First-principles data

Compound & Symmetry & System & Functional & Remark & Result & measured \\
\hline
Au2CdHfSn2 & R3m & (11-20) surface, 4.6 Å film & PBE & - & average nearest-neighbor distance 2.771 Å; vertical distance between the film's topmost and bottommost nuclei 2.710 Å; closest atom–atom distance 2.652 Å & - \\
VSnS3Se & Cm & sheet, 2 layers & PBE+D3(BJ) & - & net magnetic moment μ 0.13 Bohr magnetons per atom & - \\
MoRu3 & P63/mmc & - & PBEsol & - & electronic DOS in a window of about ±0.2 eV centered on the Fermi energy 0.929 states/eV per atom & - \\
tetragonal Pb$_3$SnS$_4$ & P4/mmm & - & PBE & - & volume per atom 26.6 Å³ per atom & - \\
Sc3Al2N5 & Immm & (010) surface, 4.4 Å film & PBEsol & - & average nearest-neighbor distance 2.076 Å; vertical distance between the film's topmost and bottommost nuclei 2.350 Å; closest atom–atom distance 2.011 Å & - \\
WMo & Cmmm & - & LDA & - & electronic DOS in a window of about ±0.2 eV centered on the Fermi energy 0.548 states/eV per atom; mean Fermi velocity ⟨v$_F$⟩ 7.727 10⁵ m/s & - \\
AgCoNiAl3 & P3m1 & (11-20) surface, 8.4 Å film & PBE & - & work function φ 4.67 eV & - \\
GeSi3O8 & Cmmm & - & HSE06 & - & calculated maximum bandgap in the neighbourhood of the Fermi energy 5.993 eV; calculated E$_{LUMO}$ − E$_{HOMO}$ 5.993 eV & - \\
δ′-Ti$_2$N & I4$_1$/amd & - & r2SCAN & - & electronic DOS in a window of about ±0.4 eV centered on the Fermi energy 0.446 states/eV per atom & - \\
K3NaTeSeO8 & P3m1 & - & LDA & doubtful: it includes the strain energy of another functional's geometry & ΔE$_f$ -1.63 eV atom⁻¹ & - \\
GaP & - & (110) facet, 5.8 Å slab & HSE06@PBE & - & calculated energy gap 0.99 eV & bulk GaP (cubic, F-43m): band gap = 2.26 eV (300 K) \\
Ti2Si3C5 & Cm & - & PBEsol & - & a 10.45 Å; b-axis lattice constant 3.147 Å; c-axis lattice parameter 7.853 Å & - \\
trigonal TiMoS$_3$Se & P3m1 & Cl substitutional on S (site 3 of 3), substitution level 1/12 & PBE+D3(BJ) & - & a 3.252 Å; c-axis lattice parameter 12.07 Å; mean dopant-site bond length (CN = 3) 2.512 Å; lattice volume change on a per-atom basis 0.902 % & - \\
tetragonal AlSb & I$\bar{4}$m2 & (100) facet, 5.4 Å slab & PBEsol & - & surface energy γ 0.37 J m⁻² & - \\
tetragonal Zr$_2$CN & P4/mmm & neutral vacant C site, pure-element reservoirs, 32-atom supercell & PET-OMat-S (machine-learned potential) & - & formation energy E$_f$ 1.43 eV & - \\
tetragonal VWFe$_4$Al$_2$ & P4/mmm & Zn substitutional on Fe, substitution level 1/16 & PBEsol & - & a 4.059 Å; c-axis lattice parameter 5.742 Å; mean dopant-site bond length (CN = 8) 2.535 Å; lattice volume change on a per-atom basis 1.246 % & - \\
hexagonal Tl$_2$VCS & P$\bar{6}$m2 & - & LDA & - & ΔE$_f$ 0.28 eV atom⁻¹ & - \\
monoclinic FeAs$_4$ & C2/c & - & PET-OMat-S (machine-learned potential) & - & bulk modulus K 95 GPa & - \\
CdCl2-type MnCl$_2$ & - & two-dimensional crystal, 2-layer & HSEsol & not the ground state & calculated energy gap 4.42 eV & - \\
hexagonal Ta$_5$NbN$_6$ & P$\bar{6}$ & neutral vacant Ta site (site 3 of 4), calculated in a cell of 36 atoms & PBE & - & electronic DOS in a window of about ±0.4 eV centered on the Fermi energy 0.196 states/eV per atom & - \\
rhombohedral NbSiC$_2$ & R3m & (11$\bar{2}$0) facet, 6.4 Å slab & AM05 & - & EA 3.86 eV & - \\
orthorhombic MnFePdNi & Ama2 & (100) facet, 6.5 Å slab & PBE & - & surface energy γ 1.53 J m⁻² & - \\
hexagonal TaSiC$_2$ & P6$_3$mc & (10$\bar{1}$0) facet, 5.6 Å slab & PBE & - & surface energy γ 1.65 J m⁻² & - \\
rhombohedral ordered In$_{0.8}$Al$_{0.2}$P$_{0.8}$As$_{0.2}$ & R3m & (11$\bar{2}$0) facet, 4.1 Å slab & PBEsol & - & EA 3.70 eV & - \\
monoclinic Ge$_2$SiN$_4$ & Cc & neutral vacant Ge site (site 2 of 2), calculated in a cell of 28 atoms & PBEsol & - & average outward displacement of the defect's nearest neighbors 0.059 Å; maximum host-atom displacement 0.166 Å & - \\
TiHfCN & P4/mmm & neutral Hf vacancy, under -1% of biaxial strain in the (001) plane (on the ordered crystal's own axes), 32-atom cell, from the pure elements & PET-OMAD-S (machine-learned potential) & - & formation energy E$_f$ 5.36 eV & - \\
La2TeI2 & R-3m & sheet, 2 layers & LDA (VWN) & - & electronic DOS in a window of about ±0.2 eV centered on the Fermi energy 0.514 states/eV per atom & - \\
NaH & Fm-3m & (001) surface, 16.8 Å film & PBEsol & - & ionization potential 4.14 eV & - \\
hexagonal ZrSiC$_2$ & P6$_3$mc & (10$\bar{1}$0) facet, 11.5 Å slab & PBEsol & - & ionization potential 3.11 eV & - \\
orthorhombic Ti$_2$CuAl & Pmmm & neutral vacant Cu site, pure-element reservoirs, 32-atom supercell & PBE & doubtful: it includes the strain energy of another functional's geometry & formation energy E$_f$ 1.95 eV & - \\
trigonal ordered InSe$_{0.5}$S$_{0.5}$ & P3m1 & - & r2SCAN+D3(BJ)-ATM & - & bulk modulus K 27 GPa & - \\
MoTiSr$_2$O$_6$ & I4/m, No. 87 & neutral O self-interstitial, supercell of 30 atoms & LDA & doubtful: the average over energy may be far from the value at the Fermi level itself, and can even change the other way & electronic DOS in a window of about ±0.4 eV centered on the Fermi energy 0.273 states/eV per atom & - \\